DFT results

Pt2TeSSe2 (space group C2/m) by PET-OMAD-S (machine-learned potential) (remark: doubtful: it includes the strain energy of another functional's geometry) → ΔH_mix relative to PtSSe (P2/m) and PtTeSe (P2/m) 23.59 meV atom⁻¹